{"formula": "breaking of the Si-N bond of the SiN_x model cluster Si(NH2)(OH)2-NH2 by the HF/H3O⁺ pair in water", "case": "3 extra explicit H2O, [preassociated etchant] = 1 M, associative mechanism", "xc": "DLPNO-CCSD(T)/CBS//B3LYP-D4 plus ωB97M-V/SMD solvation", "remark": "this method missed its lab check", "Int3 adduct free energy vs. free reactants (25 °C) [kJ mol⁻¹]": -106.4, "free energy of the Si–O bond-breaking transition state TS4 relative to the isolated reactants at 25 °C [kJ mol⁻¹]": -98.8, "free energy of the adduct INT4 relative to the isolated reactants at 25 °C [kJ mol⁻¹]": -124.3, "Gibbs energy of the fifth transition state relative to the separated reactants (Si-N breaks and H transfer, 25 °C) [kJ/mol]": -75.1, "G(product complex) − G(separated reactants) at 25 °C [kJ mol⁻¹]": -161.1}